DFT results

1. (0001) plane of low quartz (α-SiO2) with a silanol number of 9.7 OH/nm² (all geminal), ordered monolayer of the silanetriol C6H7F9O3Si (O-H* + R-Si(OH)3 → O-Si(OH)2R* + H2O, R = 1H,1H,2H,2H-perfluorohexyl), 3.25 molecules per nm², 2 per cell: optB88-vdW on rev-vdW-DF2 geometries (remark: not checked against measurements; the silanes aren't cross-linked) grafting energy per molecule from the vapour onto the ungrafted surface (favourable when negative) -1.08 eV
2. single Mo adatom on S-covered Co(0001) (θ_S = 0.25 ML): transition-state theory on r2SCAN+rVV10 (remark: not checked against measurements; the added element's arrangement is assumed; the prefactor is assumed, and may be tenfold off) single-path hopping rate in the most favorable direction at 25 °C 0.00097 s⁻¹, single-path hopping rate in the most favorable direction at 100 °C 1.8 s⁻¹, single-path hopping rate in the most favorable direction at 250 °C 11000 s⁻¹, single-path hopping rate in the most favorable direction at 400 °C 1.4e+06 s⁻¹
3. Si(100)-(2×1), with one OH and one H on each dimer, and every OH on the same side of the row, C atom (in C2H4O2; bonded to 2 O and C, and to Si of the surface) of reacted acetic acid (inserted into a surface Si-Si bond), coverage 0.85 per nm²: HSE06 ΔSCF on r2SCAN+rVV10 geometries (remark: other products may be lower) C 1s XPS peak position on a binding-energy scale zeroed at the adsorbate-free surface's vacuum level and calibrated with one measured line 291.84 eV
4. 180° domain wall on the (31-40) plane in wurtzite ZnS, an IDB* with a kink every 3½ cells, whose step moves those kinks, at +2% biaxial strain across the polar axis: HSE06 on r2SCAN+rVV10 geometries (remark: not checked against measurements; small changes of the gap are unreliable) calculated band gap E_g (of a single domain, on the supercell's k-mesh) 3.21 eV, calculated band gap E_g (with the walls, on the supercell's k-mesh) 3.20 eV, ΔE_v (relative to single domain) 0.03 eV, conduction band edge relative to a single domain's 0.02 eV